Within PBEsol+DMFT, SrRhGa (P4/nmm) (+1.5% biaxial strain in the (001) plane) is found to have a max. long-lived d moment (PM state) of 0.037 Bohr magnetons, a largest instantaneous d-shell moment m_inst of 1.115 Bohr magnetons and a m*/m_band of 1.031.
Within PBEsol+DMFT, intermetallic Mg₃Sc₂Fe (P4/mmm, #123) is found to have a max. long-lived d moment (PM state) of 0.241 Bohr magnetons, a largest instantaneous d-shell moment m_inst of 1.683 Bohr magnetons and a m*/m_band of 1.169.
CuFeSe2 (P-4m2) was studied in PBEsol+DMFT (remark: not the ground state), where its max. long-lived d moment (PM state) equals 2.869 Bohr magnetons and its largest instantaneous d-shell moment m_inst equals 3.046 Bohr magnetons.
intermetallic Ni₃PtAu₄ (R3̄m, #166) was studied in PBEsol+DMFT, where its max. long-lived d moment (PM state) equals 0.614 Bohr magnetons, its largest instantaneous d-shell moment m_inst equals 1.033 Bohr magnetons and its m*/m_band equals 3.518.
Within PBEsol+DMFT, SnCo3Ge2 (P6/mmm) is found to have a max. long-lived d moment (PM state) of 0.091 Bohr magnetons, a largest instantaneous d-shell moment m_inst of 1.365 Bohr magnetons and a m*/m_band of 1.264.
Within PBEsol+DMFT, TiVCN (R3m, #160) (at a pressure of 7.5 GPa) is found to have a max. long-lived d moment (PM state) of 0.199 Bohr magnetons, a largest instantaneous d-shell moment m_inst of 1.749 Bohr magnetons and a m*/m_band of 1.244.
Within PBEsol+DMFT, Co₃Si (cobalt silicide) (P6₃/mmc, #194) (-2.4% uniaxial deformation along [0001]) is found to have a max. long-lived d moment (PM state) of 0.261 Bohr magnetons, a largest instantaneous d-shell moment m_inst of 1.428 Bohr magnetons and a m*/m_band of 1.523.
NbAsP (P4/nmm, #129) was studied in PBEsol+DMFT, where its max. long-lived d moment (PM state) equals 0.081 Bohr magnetons, its largest instantaneous d-shell moment m_inst equals 1.702 Bohr magnetons and its m*/m_band equals 1.049.
V2AgPd5 (I4/mmm) (on the lattice of V2NiPd5) was studied in PBEsol+DMFT, where its max. long-lived d moment (PM state) equals 2.066 Bohr magnetons and its largest instantaneous d-shell moment m_inst equals 2.611 Bohr magnetons.
Ti₂Ge (titanium germanide) (Fmmm, #69) was studied in PBEsol+DMFT, where its max. long-lived d moment (PM state) equals 0.246 Bohr magnetons, its largest instantaneous d-shell moment m_inst equals 1.667 Bohr magnetons and its m*/m_band equals 1.238.
CuV₂O₆ (copper vanadium oxide) (P1̄, #2) (+0.5% uniaxial deformation along [001]) was studied in PBEsol+DMFT, where its max. long-lived d moment (PM state) equals 0.804 Bohr magnetons and its largest instantaneous d-shell moment m_inst equals 0.933 Bohr magnetons.
Within PBEsol+DMFT, YLu₃Co₄C₄ (yttrium lutetium cobalt carbide) (I4̄2m, #121) is found to have a max. long-lived d moment (PM state) of 0.615 Bohr magnetons, a largest instantaneous d-shell moment m_inst of 1.534 Bohr magnetons and a m*/m_band of 2.062.
Within PBEsol+DMFT, intermetallic ZrNi₄Au (F4̄3m, #216) is found to have a max. long-lived d moment (PM state) of 0.112 Bohr magnetons, a largest instantaneous d-shell moment m_inst of 1.014 Bohr magnetons and a m*/m_band of 1.572.
Ti₂Mo₂C₃ (titanium molybdenum carbide) (C2/m, #12) ((001) plane strained biaxially by +0.75%) was studied in PBEsol+DMFT, where its max. long-lived d moment (PM state) equals 0.109 Bohr magnetons, its largest instantaneous d-shell moment m_inst equals 1.737 Bohr magnetons and its m*/m_band equals 1.097.
Ti₃Ir₂Si₃ (titanium iridium silicide) (P6̄2m, #189) was studied in PBEsol+DMFT, where its max. long-lived d moment (PM state) equals 0.153 Bohr magnetons, its largest instantaneous d-shell moment m_inst equals 1.597 Bohr magnetons and its m*/m_band equals 1.149.
Ti2ZnSb3 (P-4m2) was studied in PBEsol+DMFT, where its max. long-lived d moment (PM state) equals 0.218 Bohr magnetons, its largest instantaneous d-shell moment m_inst equals 1.679 Bohr magnetons and its m*/m_band equals 1.214.